GaAgNiSr (space group R3m, No. 160) | DFT (PBEsol) | energy of formation -0.3 eV per atom
CGe12Si3 (space group P3m1) | HSE06 hybrid DFT | energy of formation 0.2 eV per atom
BaSrCa4P4 (space group C2/m) | AM05 | energy of formation -1.2 eV per atom
CuAu-ordered AlCuSe2 (space group P-4m2, No. 115) | RPA@r2SCAN | energy of formation -0.7 eV per atom
FeB-type ZrGe | AM05 (remark: doubtful: it includes the strain energy of another functional's geometry) | energy of formation -0.9 eV per atom
GaIn5P5As (space group P3m1, No. 156) | DFT (PBEsol) | energy of formation -0.2 eV per atom
Ga3AlAs3Bi (space group R3m, No. 160) | HSE06 hybrid DFT | energy of formation -0.3 eV per atom
MgAg2SiSe4 (space group I-4) | HSE06 hybrid DFT | energy of formation -0.6 eV per atom
Sb2O2S (space group Pnnm, No. 58) | r2SCAN meta-GGA | energy of formation -0.9 eV per atom
AlCu2Sc3 (space group P4/mmm, No. 123) | PET-OMat-S (machine-learned potential) | energy of formation -0.3 eV per atom
Ag2NaKC4N4 (space group P2/m, No. 10) | GAM | energy of formation 0.0 eV per atom
TiZrO4Br4 (space group C2, No. 5) | r2SCAN+D3(BJ) | energy of formation -1.7 eV per atom